Simulation summary

Compound & Case & Method & Remark & Result \\
\hline
a-HfO2 with a surface OH coverage of 6.7 per nm² & Hf(NO3)4 adsorbed on a full inhibitor layer of aniline (bound by aniline + OH* → C6H6N* + H2O; 4.2 per nm²), 1.19 nm² cell, gas at 10 Pa & transition-state theory on optB88-vdW//r2SCAN+rVV10 & not checked against measurements; one patch of a glass that a learned potential made; with estimated vibrations & log10 of the equilibrium fractional coverage by the intact molecule, ignoring reactions (250 °C) -8.0 \\
bare TiN(100) surface & inhibitor layer of benzoic acid (bound by PhCOOH → C7H5O2* + ½ H2), 1.78 nm² cell & r2SCAN+rVV10 & this method missed its lab check on layers' densities and losses; its electronic state is in doubt & reaction energy per added molecule (from 0 to 0.6 per nm²) -2.67 eV \\
bare W(110) & inhibitor layer of pinacolborane (bound by HBpin → BC6H12O2* + ½ H2), 1.48 nm² cell & r2SCAN+rVV10 & this method missed its lab check on layers' densities and losses & saturation coverage (until sites run out or further molecules gain over 1.6 eV less than the first) 2.7 molecules per nm² \\
bare Cu(111) & (ethylcyclopentadienyl)(pyrrolyl)ruthenium adsorbed on a full inhibitor layer of butanethiol (bound by BuSH → C4H9S* + ½ H2; 6.1 per nm²), 1.48 nm² cell, gas at 10 Pa & transition-state theory on rev-vdW-DF2//r2SCAN+rVV10 & not checked against measurements; with estimated vibrations & log10 of the equilibrium fractional coverage by the intact molecule, ignoring reactions (250 °C) -11.3 \\
a-SiO2 with a surface OH coverage of 4.1 per nm² & reaction C2H6ClSi* + H2 → C2H7ClSi + H* at a full inhibitor layer of dichlorodimethylsilane (bound by SiMe2Cl2 + H* → SiC2H6Cl* + HCl; 2.8 per nm²), 1.45 nm² cell & r2SCAN+rVV10 & one patch of a glass that a learned potential made; the slab has a lower form & Si-H distance at the transition state (a bond that the reaction forms) 1.65 Å; H-O distance at the transition state (a bond that the reaction forms) 1.23 Å; H-H distance at the transition state (a bond that the reaction breaks) 1.00 Å; Si-O distance at the transition state (a bond that the reaction breaks) 1.93 Å; lower bound on the transition state's imaginary frequency 1166 cm-1; zero-point correction to the transition-state energy (relative to the separated reactants) 0.13 eV \\